DFT results

1. α-germanium monotelluride (R3m), B_i: DD-RSH-CAM (remark: this charge state isn't settled) minimum B–Ge interatomic distance in charge state +3 2.06 angstrom, minimum B–Te interatomic distance in charge state 0 2.12 angstrom, minimum B–Ge interatomic distance in charge state -2 2.10 angstrom, minimum B–Ge interatomic distance in charge state -3 2.08 angstrom